Calculated properties

When $\mathrm{Ni_{Mg}}$ in ordered Mg$_{0.75}$Cd$_{0.25}$Te (#215) (ordered alloy) is calculated with HSE06, the distance between Ni and its nearest neighbor Te in the 0 charge state is 2.63 Å, the displacement of Ni from the lattice site in charge state 0 is 0.14 Å, the distance between Ni and its nearest neighbor Te in the -1 charge state is 2.62 Å and the displacement of Ni from the lattice site in charge state -1 is 0.02 Å.